Ag2ZnO2 [C2/c] | HSE06 | theoretical electronic band gap 1.38 eV
Br3RhTe6 [R-3c, #167] | HSE06 | theoretical electronic band gap 1.71 eV
CaGaLiN2 [P21/c, #14] | HSE06 | theoretical electronic band gap 3.50 eV
alpha-Ca2O4Si [P-3m1, #164] | DD-r2SCANH | theoretical electronic band gap 7.71 eV
scheelite GeO4Zr | r2SCAN | theoretical electronic band gap 4.60 eV
AgAs4InSi2 [I-4, #82] | HSE06 | theoretical electronic band gap 0.94 eV
Al2As5Ga3 [Cm, #8] | HSE06 | theoretical electronic band gap 1.92 eV; vs experimental value: Al0.40Ga0.60As (alloy, F-43m): band gap 1.92 eV (film, 296 K, band-edge photoluminescence peak energy, composition by AES)
BBrF6S [Cm, #8] | r2SCAN+D3 | theoretical electronic band gap 4.58 eV